Calculated properties

1. Ta3MoGe2C2 (P3m1): MACE-MPA-0 (machine-learned potential) (remark: without LO-TO splitting) highest-frequency Γ mode without LO–TO splitting 546 cm-1
2. Ti5MoCo4 (P4/mmm), +0.75% biaxial strain in the (110) plane: EAM (force field) (remark: without LO-TO splitting) highest-frequency Γ mode without LO–TO splitting 270 cm-1